Computed values

At the PBE level, CaFe2B2 (I4/mmm) shows a formation energy of -0.27 eV/atom.
At the r²SCAN+D4 level, (S2Cl3)2(SO4) (C2) shows a net magnetic moment of 0.00 μB/atom.
At the r²SCAN level, NdMnRhGe2 (I-4m2, no. 119) shows a formation energy of -0.82 eV/atom.
According to a fit to the RPA's screening (on r²SCAN's bands), TlHg2SbTe4 (R-3m) has an inverse range of the screening of 1.13 Å⁻¹.
At the r²SCAN level, NaCo2O4 (C2/m, no. 12) shows a formation energy of -1.44 eV/atom.
At the r²SCAN level, KNi2P2 (C2/m, no. 12) shows a formation energy of -0.60 eV/atom.
According to r²SCAN, CePtSn (Pnma, no. 62) has a bulk modulus of 100 GPa.
At the r²SCAN level, Li2SrCa2O4 (P63/mmc, no. 194) shows a calculated least direct gap of 4.66 eV.